Computed values

Formula & Space group & Case & Functional & Remark & net spin magnetic moment per cell [μ_B] & Largest single-site spin moment (m$_{max}$) [μ_B] \\
\hline
SiC$_{4}$ & R3m, No. 160 & nitrogen substitutional on carbon (site 8 of 8), 1 in 32 & LAK & doubtful & 0.125 & 0.005 \\